Within hybrid DFT (HSE06), tetragonal TaAgZnIn (space group P4mm) is found to have a near-Fermi-level density of states (DOS, window half-width ≈ 0.2 eV) of 0.279 states/eV per atom, an average electron speed at the Fermi level of 6.127 10⁵ m/s, a G_Hill of 50.52 GPa, a Young's modulus (Voigt–Reuss–Hill average) of 132.7 GPa, an elastic stiffness constant C11 of 220.1 GPa and an elastic stiffness constant C12 of 60.87 GPa. hexagonal LaAuAl (space group P-62m) was studied in DFT (PBEsol), where its near-Fermi-level density of states (DOS, window half-width ≈ 0.2 eV) equals 0.508 states/eV per atom, its G_Hill equals 34.55 GPa, its Young's modulus (Voigt–Reuss–Hill average) equals 90.93 GPa, its elastic stiffness constant C11 equals 110.9 GPa, its elastic stiffness constant C12 equals 44.88 GPa and its elastic stiffness constant C13 equals 81.46 GPa. trigonal PtPdTe3S (space group P3m1) was studied in DFT (LDA), where its near-Fermi-level density of states (DOS, window half-width ≈ 0.2 eV) equals 0.542 states/eV per atom. Pd5Sn (space group C2) (on the lattice of Ag5Sn) was studied in mBEEF, where its near-Fermi-level density of states (DOS, window half-width ≈ 0.2 eV) equals 0.751 states/eV per atom. tetragonal NbHfCN (space group I-4m2) was studied in HISS, where its near-Fermi-level density of states (DOS, window half-width ≈ 0.2 eV) equals 0.206 states/eV per atom. Within DFT (PBEsol), B2 CoAl (space group Pm-3m) (+2% biaxial strain in the (111) plane) is found to have a near-Fermi-level density of states (DOS, window half-width ≈ 0.2 eV) of 0.524 states/eV per atom, an average electron speed at the Fermi level of 2.946 10⁵ m/s, an E(ε) − E(0) of 12.11 meV atom⁻¹ and a ⟨σ_∥⟩ (tension positive) of 8.283 GPa. cubic NbCoNiAl (space group F-43m) (+1% [111] uniaxial strain) was studied in WC, where its near-Fermi-level density of states (DOS, window half-width ≈ 0.2 eV) equals 1.027 states/eV per atom, its average electron speed at the Fermi level equals 2.101 10⁵ m/s, its spin polarization near the Fermi level equals -22.24 % and its maximum local spin moment equals 0.489 μ_B. rhombohedral InAg2Sb (space group R-3m) was studied in r²SCAN+rVV10, where its near-Fermi-level density of states (DOS, window half-width ≈ 0.2 eV) equals 0.344 states/eV per atom and its average electron speed at the Fermi level equals 8.845 10⁵ m/s. SnGeSc2S5 (space group R3m) was studied in DFT (LDA), where its near-Fermi-level density of states (DOS, window half-width ≈ 0.2 eV) equals 0.196 states/eV per atom. Within HSE12s, hexagonal ScZrN (space group P-6m2) is found to have a near-Fermi-level density of states (DOS, window half-width ≈ 0.2 eV) of 0.248 states/eV per atom. tetragonal LaIrAs (space group I41md) (ε_biax = +2% in the (100) plane, all other strains zero) was studied in vdW-DF-C09, where its near-Fermi-level density of states (DOS, window half-width ≈ 0.2 eV) equals 0.593 states/eV per atom. Within rev-vdW-DF2, PdPtAuCu2 (space group Cm) (at 10 GPa) is found to have a near-Fermi-level density of states (DOS, window half-width ≈ 0.2 eV) of 0.424 states/eV per atom. tetragonal Ta3Si (space group I4/mmm) was studied in hybrid DFT (HSE06), where its near-Fermi-level density of states (DOS, window half-width ≈ 0.2 eV) equals 0.628 states/eV per atom. Within TM, tetragonal Ti2NbAu (space group P4/mmm) (lattice fixed to that of Zr2NbAu) is found to have a near-Fermi-level density of states (DOS, window half-width ≈ 0.2 eV) of 1.307 states/eV per atom and an average electron speed at the Fermi level of 2.894 10⁵ m/s. Experiment gives unstrained Ag (Fm-3m) a plasma energy of 9.02 eV (Drude fit to optical data), a plasma energy of 9 eV (approximate, Drude plasma energy) and a plasma energy of 9.1 eV (Drude model parameter). Within optB88-vdW, face-centered cubic Ag (ε_biax = +3% in the (111) plane) is found to have a near-Fermi-level density of states (DOS, window half-width ≈ 0.2 eV) of 0.270 states/eV per atom, an average electron speed at the Fermi level of 14.34 10⁵ m/s, a direction-averaged Drude plasma frequency of 9.012 eV, a basal-plane Drude plasma energy ħω_p of 8.954 eV, an intraband plasma frequency ω_p (E ∥ c) of 9.127 eV and a bulk resistivity × MFP, directional mean of 8.878 10⁻¹⁶ Ω m². B20 PtAl (space group P213) (shear strain of +0.75% between the [110] and [001] directions) was studied in LDA (VWN), where its near-Fermi-level density of states (DOS, window half-width ≈ 0.2 eV) equals 0.209 states/eV per atom.